Calculated properties

Within r2SCAN meta-GGA, ZnO (P63mc) with Nb on 6.25% of the Zn sites (2.6×10²¹ cm⁻³) (periodic array of neutral dopants, at the undoped r2SCAN lattice, no spin-orbit coupling) (remark: the same calculation in HSE06 missed its lab check) is found to have a calculated bandgap shift of the undoped host with the same number of added electrons and a uniform compensating background of -0.057 eV, a blue shift of the absorption edge of the undoped host at the same electron concentration in jellium of 1.958 eV, an optical mass of the pristine host at the same free-electron density with compensating jellium of 0.583 m_0 and a Drude plasma frequency of the pristine host with the same electron concentration and a uniform compensating background of 2.50 eV.
Within r2SCAN meta-GGA, R3m-structured InGaZnO4 with 4.9×10²⁰ Al atoms per cubic centimeter in place of 4% of its Zn atoms (non-SOC calculation, crystal with distinct Ga and Zn layers, ordered array of charge-neutral dopants, undoped lattice constants from r2SCAN) (remark: not checked against measurements) is found to have a ΔE_VBM (doped minus undoped, host cores aligned) of -0.027 eV, a remaining spectral weight at the top of the valence band of 88 %, an Al contribution to the valence band maximum of 0.0 %, a shift of the conduction band minimum on doping, referenced to the host atomic cores of -0.019 eV, a conduction-band-edge spectral weight after doping of 100 % and a projection of the CBM state onto Al of 0.2 %.
gas-phase negative ion formation via e⁻ + MgFCl → MgF⁻ + Cl was studied in CCSD(T)//ωB97X-D3(BJ) (remark: not checked against measurements), where its thermodynamic threshold energy at 0 K equals 3.36 eV.
Within optB88-vdW//rev-vdW-DF2, NH_ads + O_ads -> OH_ads + N_ads on CoAl(110) (mixed Al/Co-terminated) (remark: the same calculation in rev-vdW-DF2 missed its lab check) is found to have a ΔE‡ from the separately adsorbed reactants of 1.49 eV.
The reaction Si-N + HBr → Si-Br + H-N of one molecule with one Si-N bond in hydrogenated amorphous silicon carbon nitride (SiCN:H) with 39 at.% H (model composition Si36N22C28H54) (at one 1.79 Å bond picked for a low product, with the attacked Si bonded to 4 N, and the leaving N to 3 Si at angles of 112° and 127° to the bond, with the molecule beside it, before it reacts) was studied in r²SCAN+rVV10 (remark: the glass is a bond-switching model), where its r(Si_attacked–N_leaving) equals 1.79 Å, its Si–Br_mol distance at the attacked Si equals 4.20 Å, its Br(molecule)–H(transferred) distance equals 1.43 Å and its distance between the leaving N and the transferred H equals 4.97 Å.
A Ga atom (bonded to 4 O; 3.57 Å from the defect) at interstitial H (charge -1; as a hydroxyl; nearest metals In at 2.6 Å, Zn at 2.6 Å, Ga at 2.7 Å, Ga at 2.8 Å and In at 3.0 Å) in amorphous InGaZnO4 was studied in r2SCAN meta-GGA (remark: not checked against measurements; a learned potential made the glass; metals trap two of the electrons, and in HSE06 such forms are almost never as stable as charge +1; includes a lasting rearrangement of the glass; without the cell's charged background, about 0.2 eV higher per unit of positive charge; with the core hole its sign may differ), where its Ga 1s BE shift (initial state only) vs. mean Ga BE of the defect-free film equals -0.44 eV and its defect-induced initial-state shift in the Ga 1s binding energy of the same atom equals -0.12 eV.
Within LAK on r²SCAN geometries, an O atom (bonded to 1 In, 1 Ga and 2 Zn; 2.65 Å from the defect) at an O vacancy holding one H (charge -1; as H on metal; the missing O was bonded to 1 In and 2 Ga; nearest metals Ga at 1.5 Å, In at 1.6 Å, Ga at 2.3 Å, Ga at 3.3 Å and Zn at 3.6 Å) in amorphous In-Ga-Zn oxide (In:Ga:Zn = 1:4:1) (remark: such values missed their lab check; a learned potential made the glass; metals trap two of the electrons, and in HSE06 such forms are almost never as stable as charge +1) is found to have a ¹⁷O quadrupolar coupling constant C_Q of 2.19 MHz.
the gas-phase reaction SiPh(OMe)3 + NH3 → Si(NH2)(OMe)3 + C6H6 was studied in transition-state theory on PBE0-D3(BJ) (remark: not checked against measurements; the barrier from the reactants' complex may be much higher), where its decadic logarithm of the rate per molecule (s⁻¹) at T = 200 °C with 100 Pa of the co-reactant equals -17.9, its decadic logarithm of the rate per molecule (s⁻¹) at T = 300 °C with 100 Pa of the co-reactant equals -14.4 and its decadic logarithm of the rate per molecule (s⁻¹) at T = 400 °C with 100 Pa of the co-reactant equals -11.9.
Within scalar-relativistic r²SCAN, an isolated Kr⁰–Bi⁰ atom pair (pair potential normalized to the Coulomb repulsion of the bare nuclei, lowest electronic state obtained) (remark: not checked against measurements; lacks spin-orbit coupling, which matters here) is found to have a screening function at r = 3 Å of 3.72e-05, a screening function at r = 3.25 Å of 1.8e-05, a screening function at r = 3.5 Å of 7.91e-06 and a screening function at r = 3.75 Å of 2.82e-06.
Within TASK on r²SCAN geometries, Si3Ge (P-4m2) with Bi on 6.25% of the Ge sites (7.5×10²⁰ cm⁻³) (ordered alloy, periodic array of neutral dopants, at the undoped r2SCAN lattice, no spin-orbit coupling) (remark: not checked against measurements; the sampled k-points may miss some valleys) is found to have an E_F − E_C (undoped host with the same number of electrons in jellium) of 0.466 eV.
Within r²SCAN+rVV10 on rescaled rev-vdW-DF2 geometries, Si in place of one Al atom 4.0 Å below the Al-terminated Al3Ti(110) surface (remark: the same calculation in rev-vdW-DF2 missed its lab check on pure metals) is found to have an E_sub (Si replacing Al, solid Si and Al as references) of -0.28 eV.
Within HSE06 on r²SCAN geometries, an O atom (bonded to 3 In and 1 Ga; to 4 In without the defect; 3.58 Å from the defect) at interstitial H (charge +1; as a hydroxyl; nearest metals Ga at 2.5 Å, Ga at 2.6 Å, In at 2.7 Å, In at 2.8 Å and In at 2.9 Å) in non-crystalline In-Ga oxide of metal composition In:Ga = 2:1 (remark: such values missed their lab check; a learned potential made the glass) is found to have a ¹⁷O quadrupolar coupling constant C_Q of -2.25 MHz.
Within DFT-LDA, Li-In co-doped wurtzite ZnO with 16.7% Li and 16.7% In on the cation sites (fully relaxed Zn32Li8In8O48 supercell, one special quasi-random structure) (remark: not checked against measurements; the gap is narrow, which makes responses unsure) is found to have an ε_⊥^S (static, E ⊥ c) of 10.82 and a static dielectric constant along c at fixed strain of 13.78.
Within DFT-LDA, (Y, F)-codoped ZrO2 in the antipolar Pbca structure (6.25% cation and 3.12% anion substitution, respectively) (fully relaxed Zr30Y2O62F2 supercell, one special quasi-random structure) (remark: not checked against measurements) is found to have a shortest cell edge in the pseudocubic setting of 5.003 Å, a pseudocubic lattice parameter b_pc, with a_pc ≤ b_pc ≤ c_pc of 5.055 Å and a largest pseudocubic lattice parameter of 5.225 Å.
gaseous BO (name: boron monoxide) was studied in CCSD(T)//ωB97X-D3(BJ) (remark: not checked against measurements), where its first vertical ionization energy equals 12.99 eV, its ionization energy (adiabatic) equals 13.02 eV, its EA_v equals 2.46 eV and its anion vertical electron detachment energy (VEDE) equals 2.54 eV.
the gas-phase dissociation CI⁺ → C⁺ + I was studied in ωB97M-V//ωB97X-D3(BJ) (remark: not checked against measurements), where its dissociation energy at 0 K equals 5.31 eV.
Within r2SCAN meta-GGA, a carbon substitutional on oxygen in monoclinic HfO2 (3-fold Hf-coordinated O site, mean distance 2.08 Å, total magnetic moment 0 μB for q = +2 and 1 μB for q = +1, metastable configuration for q = +2) (remark: one charge is never the lowest (negative U); the spin is unsure; a lower electronic state was found; such energies were too low in their lab check) is found to have a vertical optical emission energy, conduction band to defect, charge +2 before capture of 1.50 eV and a vertical excitation energy from the defect level to the CBM, initial charge state +1 of 3.84 eV.
The etch step (*O)3Si(NH2) + HF(g) + H2O(g) → (*O)3SiF + H2O(g) + NH3(g) (HF replacing NH2, with H2O as the proton's relay) on α-cristobalite SiO2(101) with 4.9 single silanols per nm² (1.63 nm² cell) was studied in r²SCAN+rVV10, where its r(Si–F) (newly formed bond, product) equals 1.57 Å.
Within r²SCAN+rVV10//rev-vdW-DF2, *CH2CHO + *O → *CHCHO + *OH on W(110) (remark: the same calculation in rev-vdW-DF2 missed its lab check) is found to have a ΔE‡ from the separately adsorbed reactants of 1.42 eV.
Within LAK, an O vacancy in a stack of amorphous Al2O3 between Pt(111) electrodes (7.5 Å from the electrode's outer plane at interface 1, in the amorphous Al2O3, at a site bonded to 3 Al, 9.9×10¹³ per cm²) (remark: one site in one model; includes another atom's leaving its site; run without spin) is found to have a number of electrons transferred from the defect to the electrode (Bader) of 1.17.
An interstitial oxygen atom adjacent to the vacancy in Ge (at the measured lattice, charge -1, spin 1/2, about Cs symmetry, nucleus: Ge with 3 Ge at 2.46 to 2.55 Å, with the most spin) was studied in r²SCAN on HSE06 geometries (remark: probably depends on the cell's size; sensitive to the k-mesh), where its Voronoi atomic spin population ρ equals 0.185 electrons.
One H2 molecule in amorphous-phase Al2SiO5 (lowest-energy interstitial site of one cell, centre 2.57 Å from the nearest pristine host atom, shortest contact with the host H···O 2.38 Å) was studied in rev-vdW-DF2 on r²SCAN+rVV10 geometries (remark: not checked against measurements; a learned potential made the glass), where its solution energy E_sol (gas-phase reference, negative = bound) equals 0.08 eV.
Antisite calcium on the aluminum sublattice in CaAl4 in I4/mmm, #139 (Wyckoff multiplicity 4, site symmetry 4mm) was studied in PBEsol + dilute-defect thermodynamics (remark: not checked against measurements), where its effective formation energy at 300 °C in the stoichiometric crystal equals 3.56 eV, its apparent defect formation energy at 300 °C, 0.2 at.% excess Al equals 4.07 eV and its apparent defect formation energy at 300 °C, 0.2 at.% excess Ca equals 1.01 eV.
Within r²SCAN + SOC, Cu2Sc in I4/mmm, #139 (remark: not checked against measurements) is found to have an a-axis ρ₀λ figure of merit in the constant-mean-free-path approximation of 13.1 ×10⁻¹⁶ Ω m², a ρ₀λ product along c (constant mean free path approximation) of 15.9 ×10⁻¹⁶ Ω m² and a ρλ averaged over directions at constant λ of 14.0 ×10⁻¹⁶ Ω m².